First-principles data

r²SCAN+rVV10 gives triclinic CeAgBr6 (P-1) a cell volume per atom of 32.6 Å^3/atom.

r2SCAN gives ScMg4Pt15 (P4/mmm) a scandium 3d density of states at the Fermi energy per eV per scandium atom of 0.34 and a platinum 5d density of states at the Fermi energy per eV per platinum atom of 0.87.

r2SCAN predicts that tetragonal Mg4CuZn (I422) (remark: metallic, and in good metals electrons carry most of the heat) has a κe (Wiedemann–Franz, 300 K) of 130 W m⁻¹ K⁻¹, a K/μ of 2.74, a longitudinal sound velocity vL of 4.98 km s⁻¹, a S-wave velocity VS of 2.47 km s⁻¹, an average speed of sound of 2.77 km s⁻¹, a Debye temperature of 312 K and a lower limit of lattice thermal conductivity of 0.79 W m⁻¹ K⁻¹.

r²SCAN+rVV10 shifted to the HSE06 gap predicts that Rb2Pb2S3 (C2/c) has a long-wavelength refractive index of 2.36, an ion-clamped dielectric constant of 5.56, a 589 nm refractive index of 2.56, an optical birefringence (λ → ∞) of 0.197, a birefringence value (Δn) at λ = 589 nm of 0.253 and a threshold energy for direct absorption of 1 per micrometer of 2.78 eV.